First-principles data

* C11H14OS in P-1, No. 2: r²SCAN+rVV10 sulfur 3p occupation number per atom 4.0, VBM-referenced center of mass of the occupied S 3p partial DOS -3.00 eV
* TiVSi in Pnma, No. 62: DFT-r2SCAN volume per atom 14.3 Å³/atom
* CuNi2TeO6 in P1, No. 1: DFT-HSE06 calculated Eg 2.95 eV
* Sc4AlN2S in P-6m2, No. 187: DFT-r2SCAN 3d-projected local density of states at the Fermi level per eV per scandium atom 0.66, 3p-projected local density of states at the Fermi level per eV per aluminum atom 0.30, 2p-projected local density of states at the Fermi level per eV per nitrogen atom 0.030, 3p-projected local density of states at the Fermi level per eV per sulfur atom 0.040
* NbAu2 in P6/mmm, No. 191: DFT-r2SCAN bulk modulus 197 GPa
* Sr2PdAs2 in C2/m, No. 12: r²SCAN+rVV10 4d-projected local density of states at the Fermi level per eV per strontium atom 0.23, 4d-projected local density of states at the Fermi level per eV per palladium atom 0.45, 4s-projected local density of states at the Fermi level per eV per arsenic atom 0.011, 4p-projected local density of states at the Fermi level per eV per arsenic atom 0.57
* Ti4N3S in P6_3/mmc, No. 194: DFT-r2SCAN reflectance at 450 nm 50 %, reflectance at 550 nm 72 %, reflectance at 633 nm 76 %, reflectance at 650 nm 76 %
* Ba3Bi2Sb4 in C2/m, No. 12: r²SCAN+rVV10 5d-projected local density of states at the Fermi level per eV per barium atom 0.14, 6s-projected local density of states at the Fermi level per eV per bismuth atom 0.011, 6p-projected local density of states at the Fermi level per eV per bismuth atom 0.20, 5s-projected local density of states at the Fermi level per eV per antimony atom 0.018, 5p-projected local density of states at the Fermi level per eV per antimony atom 0.16